Calculations on SrMn2N3 (space group Cmcm) (-2.25% biaxial strain in the (010) plane, other dimensions held) with r²SCAN yield a mean nearest-neighbour distance of 1.968 Å, a shortest Mn nearest-neighbour distance of 1.756 Å and a longest Mn–neighbour distance in the first coordination sphere of 1.912 Å.
With r²SCAN, we obtain for manganese aluminum boride MAB phase ((001) biaxial strain, ε∥ = +2.4%, ε⊥ = 0) a mean nearest-neighbour distance of 2.030 Å, a shortest B nearest-neighbour distance of 1.767 Å and a longest B–neighbour distance in the first coordination sphere of 1.767 Å.
With r²SCAN, we obtain for orthorhombic intermetallic Zr8Zn4InGa3 (space group Immm) ((010) biaxial strain, ε∥ = -4.5%, ε⊥ = 0) a mean nearest-neighbour distance of 2.844 Å, a shortest Zr nearest-neighbour distance of 2.826 Å and a longest Zr–neighbour distance in the first coordination sphere of 3.020 Å.
With r²SCAN, we obtain for orthorhombic CaPtO3 (calcium platinum oxide) (space group Cmcm) ([100]–[010] shear strain: +1.5%) a mean nearest-neighbour distance of 2.084 Å, a shortest O nearest-neighbour distance of 2.019 Å and a longest O–neighbour distance in the first coordination sphere of 2.058 Å.
With HSE, we obtain for rhombohedral Pb2Hf7O16 (lead hafnium oxide) (space group R-3) ([1-100]–[0001] shear strain: +1.8%) a mean nearest-neighbour distance of 2.105 Å, a shortest O nearest-neighbour distance of 2.022 Å and a longest O–neighbour distance in the first coordination sphere of 2.755 Å.
Calculations on tetragonal Ba2La2O5 (barium lanthanum oxide) (space group P4/mmm) (fixed Ba2Y2O5 cell) with HSE yield a mean nearest-neighbour distance of 2.368 Å and a mean La-site bond distance (CN = 5) of 2.222 Å.
With HSE, we obtain for LaMoN3 (space group P21/m) (+2% biaxial strain in the (001) plane, other dimensions held) a mean nearest-neighbour distance of 1.980 Å, a shortest La nearest-neighbour distance of 2.471 Å and a longest La–neighbour distance in the first coordination sphere of 2.616 Å.
With r²SCAN, we obtain for monoclinic ZrTa3C2 (zirconium tantalum carbide) (space group C2/m) (fixed TiTa3C2 cell) a mean nearest-neighbour distance of 2.175 Å and a mean Zr-site bond distance (CN = 3) of 2.228 Å.